Formula, Symmetry, Case, Theory, Remark, E_b (positive if bound) [eV]
elemental ruthenium (Ru), "P6₃/mmc, #194", "Ti-Cl pair (Ti on Ru's site and Cl off-centre on a vacant Ru site), separated by 2.30 Å, their lattice sites by 2.65 Å, 2 host atoms adjacent to both, 2 Ru around Cl, 96-site supercell", r2SCAN, this method missed its lab check on indium's pairs in Cu and Ag; may include binding to the vacancy beside Cl, 0.383